Computed values

five-coordinate site of α-AlF3(01-12), ligand transfer F* + BBr3 → Br* + BFBr2, which hands Br to a top Al atom (originally bonded to 5 F), lateral cell area of 1.92 nm² by rev-vdW-DF2//r2SCAN+rVV10 (remark: not checked against measurements) -> ΔE of the deepest bound state found vs. the separated reactants -1.23 eV
AlN(10-10) (clean surface), surface N atom (bonded to 3 Al, and to Hf of the adsorbate; level with the adsorbate-free surface's top heavy atom) beside intact adsorbed Hf(NEtMe)4, coverage = 0.59/nm2 by r2SCAN ΔSCF on r2SCAN+rVV10 geometries (remark: its lab check passed, but had no case like this; partly dissociated, with a bond stretched by over 18%; at best metastable, as a reacted form is lower) -> N 1s core-level binding energy (CLBE, from the surface's pre-adsorption vacuum level, aligned to one measured peak) 400.84 eV, N 1s core-level shift with respect to the substrate line -0.27 eV, N 1s core-level shift excluding final-state screening, relative to the same line of the substrate -0.15 eV, ΔBE_final(N 1s) vs. substrate peak -0.12 eV
an extra Ru atom in amorphous MgAl2O4, charge +2, mean over cells' lowest sites by DFT-r2SCAN (remark: a learned potential made the glass) -> Q_B(Ru) 0.98 e, net magnetic moment (spin) 1 μ_B
the 180° domain wall on (11-20) in R3c LiNbO3, the Y wall by r2SCAN+rVV10 -> mean Li bond length inside a domain 2.132 angstrom, mean Nb bond length inside a domain 2.004 angstrom, avg. Li bond length, DW region 2.143 angstrom, avg. Nb bond length, DW region 1.993 angstrom, average bond distance around Li in the transition state of domain-wall migration 2.151 angstrom, average bond distance around Nb in the transition state of domain-wall migration 1.992 angstrom
inward diffusion of N at the Si-terminated ZrSi2(021) surface, axes c < a < b, 1.6 N atoms/nm², from its most stable site up to 2.58 Å deep to that 2.58 to 5.16 Å deep by rev-vdW-DF2 (remark: not checked against measurements; a host atom moved far off its site; not the effective barrier, as the route passes a lower minimum that would trap the atom) -> saddle-point energy relative to the initial site, ZPE not included 1.55 eV
Mo3Al (space group Pm-3n), vacancy-assisted Si migration, starting from Si_Mo + V_Mo, lowest-energy pair with Si moved to the Al site by DFT-r2SCAN -> q_Bader(Si) at the transition state -0.67 e, Si magnetic moment at the saddle point 0 μ_B, relaxation volume at the saddle point -3.4 Å³, minimum Si-Mo distance at the transition state 2.44 angstrom, minimum Si-Al distance at the transition state 3.16 angstrom
a-InGaZnO (In:Ga:Zn = 4:2:3), In atom (with a share of the trapped electrons; neighbours O at 2.08, 2.10, 2.11 and 2.20 Å; nearest metal In at 2.86 Å; 2.07 Å from the defect) at an O vacancy (charge 0; the missing O was bonded to 2 In and 1 Zn; nearest metals In at 1.8 Å, Zn at 2.0 Å, In at 2.1 Å, In at 3.5 Å and Ga at 3.5 Å) by HSE06 on r2SCAN geometries (remark: such values missed their lab check, which had only other elements; a learned potential made the glass) -> ¹¹⁵In quadrupolar coupling constant C_Q 139 MHz, quadrupolar asymmetry 0.40
first transition state in the aqueous cleavage of the Si-N bond of Si(OSiH3)3-NHSiH3 (a cluster model of silicon oxynitride) by H2PO4⁻, 3 further explicit waters, etchant at 1 mol/L, associative path; at this point: Si-O forms by ωB97M-V/SMD//B3LYP-D4 -> WBI(Si–N_leaving) 0.77, IAO partial charge of the central Si 1.83 e, intrinsic atomic orbital (IAO) charge of the departing nitrogen -1.16 e, Wiberg bond index of the forming Si–O bond 0.22